Crystal & Space group & Case & Method & Remark & Result \\
\hline
monoclinic SnSi$_{4}$Ge$_{2}$C & No. 8 & biaxial ε$_{∥}$ = -1.5%, (001) plane & r2SCAN & doubtful & E(ε) − E(0) 4.334 meV atom⁻¹ \\
orthorhombic B$_{2}$PAs & No. 26 & biaxial ε$_{∥}$ = -1.2%, (001) plane & r2SCAN-L & - & E(ε) − E(0) 5.164 meV atom⁻¹; avg. in-plane stress (+ = tension) -5.330 GPa \\
tetragonal CdZn$_{2}$S$_{3}$ & No. 119 & biaxial ε$_{∥}$ = +3%, (001) plane & vdW-DF-cx & - & E(ε) − E(0) 7.573 meV atom⁻¹; avg. in-plane stress (+ = tension) 1.863 GPa \\
trigonal ordered Mg$_{0.5}$Zn$_{0.5}$S & No. 156 & ε_[1$\bar{1}$00] = +2%, uniaxial & r2SCAN & - & E(ε) − E(0) 1.933 meV atom⁻¹; uniaxial stress (tension positive) 1.479 GPa \\
K3TaSeTe3 & R3m & +0.8% uniaxial strain along [1-100] & PBEsol & - & E(ε) − E(0) -0.065 meV atom⁻¹; uniaxial stress (tension positive) -0.086 GPa \\
monoclinic MgBe$_{2}$SeS$_{2}$ & No. 9 & ε_[001] = +2.4%, uniaxial & r2SCAN & - & E(ε) − E(0) 3.268 meV atom⁻¹; uniaxial stress (tension positive) 2.446 GPa \\
triclinic CsTlCu$_{2}$Br$_{3}$Cl & No. 1 & biaxial ε$_{∥}$ = -1.2%, (001) plane & PBEsol & - & E(ε) − E(0) 0.539 meV atom⁻¹; avg. in-plane stress (+ = tension) -0.215 GPa \\
tetragonal Rb$_{2}$SeCl$_{4}$IBr & No. 107 & biaxial ε$_{∥}$ = +1.2%, (110) plane & PBEsol & - & E(ε) − E(0) 0.564 meV atom⁻¹; avg. in-plane stress (+ = tension) 0.235 GPa \\
rhombohedral SnGeSSe & No. 160 & biaxial ε$_{∥}$ = +4.5%, (0001) plane & PET-OMAD-S (machine-learned potential) & - & E(ε) − E(0) 18.10 meV atom⁻¹; avg. in-plane stress (+ = tension) 2.733 GPa \\
monoclinic BiGaO$_{3}$ & No. 8 & biaxial ε$_{∥}$ = +1%, (001) plane & AM05 & - & E(ε) − E(0) 1.520 meV atom⁻¹; avg. in-plane stress (+ = tension) 2.062 GPa \\
cubic copper(I) tetracyanoborate & No. 215 & biaxial ε$_{∥}$ = -1.2%, (111) plane & r2SCAN+D3(BJ) & - & E(ε) − E(0) 0.620 meV atom⁻¹; avg. in-plane stress (+ = tension) -0.513 GPa \\
tetragonal copper indium telluride & No. 122 & uniaxially strained by -3% along [100], zero transverse strain & PBEsol & - & E(ε) − E(0) 5.861 meV atom⁻¹; uniaxial stress (tension positive) -2.150 GPa \\
monoclinic BiSbSTeSe & No. 8 & biaxial ε$_{∥}$ = +2%, (100) plane & PET-OMat-S+D3(BJ) (machine-learned potential) & - & E(ε) − E(0) 4.412 meV atom⁻¹; avg. in-plane stress (+ = tension) 1.241 GPa \\
akimotoite (magnesium metasilicate) & No. 148 & shear strain of +2.25% between the [11$\bar{2}$0] and [0001] directions & r2SCAN+D3(BJ) & - & E(ε) − E(0) 1.570 meV atom⁻¹; shear stress 2.581 GPa \\
2H-barium nickelate & No. 194 & biaxial ε$_{∥}$ = +2%, (0001) plane & r2SCAN & - & E(ε) − E(0) 7.063 meV atom⁻¹; avg. in-plane stress (+ = tension) 4.097 GPa \\
monoclinic Hg$_{2}$Cd$_{2}$Se$_{3}$Te & No. 6 & biaxial ε$_{∥}$ = +0.75%, (100) plane & r2SCAN & - & E(ε) − E(0) 0.825 meV atom⁻¹; avg. in-plane stress (+ = tension) 0.572 GPa \\